According to r2SCAN with a full core hole, an O atom (neighbours Ga at 1.86 Å (which has 4 O), Ga at 1.87 Å (4 O), In at 2.17 Å (6 O)) in amorphous In-Ga-Zn oxide (In:Ga:Zn = 2:2:1) (defect-free, quenched sample 8, 1 eV broadening, energy scale calibrated to ZnO's measured peak) (remark: such values missed their lab check; a learned potential made the glass) has an O K-edge absorption onset at a cross section of 0.25 Mb of 532.30 eV, an O K-edge XAS intensity-weighted average energy (IWAE, 528–548 eV) of 538.60 eV, a position of the 1st of 2 absorption peaks at the O K edge of 535.6 eV and a position of the 2nd of 2 oxygen K-edge absorption peaks of 538.7 eV.
At the LAK with a full core hole on r2SCAN geometries level, an O atom (neighbours Ga at 1.90 Å (which has 5 O), Ga at 2.01 Å (5 O), In at 2.10 Å (6 O), In at 2.33 Å (6 O)) in amorphous In-Ga-O with In:Ga = 2:1 (melt-quench model no. 8, without defects, 1 eV smearing, energy calibration from the experimental ZnO peak position) (remark: such values missed their lab check; a learned potential made the glass) shows an O K-edge absorption onset at a cross section of 0.25 Mb of 532.48 eV, an O K-edge XAS intensity-weighted average energy (IWAE, 528–548 eV) of 538.73 eV, a position of the 1st of 2 absorption peaks at the O K edge of 534.6 eV and a position of the 2nd of 2 oxygen K-edge absorption peaks of 541.1 eV.
According to r2SCAN with a full core hole, an O atom (neighbours Zn at 1.93 Å (which has 4 O), Zn at 1.99 Å (4 O), In at 2.07 Å (6 O)) in amorphous In-Zn oxide (In:Zn = 5:1) (defect-free, quenched sample 2, 1 eV broadening, energy scale calibrated to ZnO's measured peak) (remark: such values missed their lab check; a learned potential made the glass) has an O K-edge absorption onset at a cross section of 0.25 Mb of 531.20 eV, an O K-edge XAS intensity-weighted average energy (IWAE, 528–548 eV) of 538.26 eV, a position of the 1st of 5 absorption peaks at the O K edge of 533.7 eV, a position of the 2nd of 5 oxygen K-edge absorption peaks of 535.4 eV, an O K-edge absorption peak energy (3rd of 5 peaks) of 538.4 eV and a X-ray absorption peak energy E_p (O K edge, 4th of 5 peaks) of 543.6 eV.
At the r2SCAN with a full core hole level, an O atom (neighbours Zn at 1.89 Å (which has 4 O), Zn at 1.90 Å (4 O), Zn at 1.99 Å (4 O), Zn at 2.10 Å (5 O)) in non-crystalline InGaZnO4 formed by cooling at 270 kelvin per picosecond (melt-quench model no. 6, without defects, 1 eV smearing, energy calibration from the experimental ZnO peak position) (remark: such values missed their lab check; a learned potential made the glass) shows an O K-edge absorption onset at a cross section of 0.25 Mb of 532.07 eV, an O K-edge XAS intensity-weighted average energy (IWAE, 528–548 eV) of 538.89 eV, a position of the 1st of 3 absorption peaks at the O K edge of 534.0 eV, a position of the 2nd of 3 oxygen K-edge absorption peaks of 536.1 eV and an O K-edge absorption peak energy (3rd of 3 peaks) of 543.3 eV.
At the r2SCAN with a full core hole level, an O atom (neighbours Ga at 1.84 Å (which has 4 O), Zn at 2.02 Å (4 O), In at 2.04 Å (5 O)) in a-InGaZnO (In:Ga:Zn = 2:3:1) (melt-quench model no. 1, without defects, 1 eV smearing, energy calibration from the experimental ZnO peak position) (remark: such values missed their lab check; a learned potential made the glass) shows an O K-edge absorption onset at a cross section of 0.25 Mb of 531.70 eV, an O K-edge XAS intensity-weighted average energy (IWAE, 528–548 eV) of 539.01 eV, a position of the 1st of 3 absorption peaks at the O K edge of 533.5 eV, a position of the 2nd of 3 oxygen K-edge absorption peaks of 540.1 eV and an O K-edge absorption peak energy (3rd of 3 peaks) of 544.2 eV.
According to LAK with a full core hole on r2SCAN geometries, an O atom (neighbours Ga at 1.80 Å (which has 4 O), Ga at 1.86 Å (6 O), Ga at 2.33 Å (5 O); 3.69 Å from the defect) at an O vacancy (charge 0; the missing O was bonded to 3 Ga; nearest metals Ga at 1.3 Å, Ga at 1.4 Å, Ga at 3.0 Å, Ga at 3.2 Å and Ga at 3.5 Å) in amorphous Ga-Zn-O with Ga:Zn = 5:1 (smeared by 1 eV, energy axis anchored to the peak position measured for ZnO) (remark: such values missed their lab check; a learned potential made the glass; includes a lasting rearrangement of the glass) has an O K-edge absorption onset at a cross section of 0.25 Mb of 531.95 eV, an O K-edge XAS intensity-weighted average energy (IWAE, 528–548 eV) of 538.95 eV, a position of the 1st of 2 absorption peaks at the O K edge of 534.2 eV and a position of the 2nd of 2 oxygen K-edge absorption peaks of 541.6 eV.
At the r2SCAN with half a core hole level, an O atom (neighbours In at 2.05 Å (which has 4 O), In at 2.20 Å (6 O), In at 2.45 Å (6 O), In at 2.49 Å (6 O); 2.19 Å from the defect) at an O vacancy (charge +2; the missing O was bonded to 2 In and 2 Zn; nearest metals In at 2.2 Å, Zn at 2.2 Å, In at 2.3 Å, Zn at 2.8 Å and Zn at 3.4 Å) in amorphous In-Zn-O with In:Zn = 1:2 (smeared by 1 eV, energy axis anchored to the peak position measured for ZnO) (remark: such values missed their lab check; a learned potential made the glass) shows an O K-edge absorption onset at a cross section of 0.25 Mb of 530.29 eV, an O K-edge XAS intensity-weighted average energy (IWAE, 528–548 eV) of 537.81 eV, a position of the 1st of 2 absorption peaks at the O K edge of 533.0 eV and a position of the 2nd of 2 oxygen K-edge absorption peaks of 538.1 eV.
At the r2SCAN with half a core hole level, an O atom (neighbours Ga at 1.76 Å (which has 4 O), Ga at 1.77 Å (4 O)) in amorphous In-Ga oxide (In:Ga = 1:2) (defect-free, quenched sample 7, 1 eV broadening, energy scale calibrated to ZnO's measured peak) (remark: such values missed their lab check; a learned potential made the glass) shows an O K-edge absorption onset at a cross section of 0.25 Mb of 531.94 eV, an O K-edge XAS intensity-weighted average energy (IWAE, 528–548 eV) of 538.97 eV, a position of the 1st of 3 absorption peaks at the O K edge of 535.1 eV, a position of the 2nd of 3 oxygen K-edge absorption peaks of 536.4 eV and an O K-edge absorption peak energy (3rd of 3 peaks) of 543.9 eV.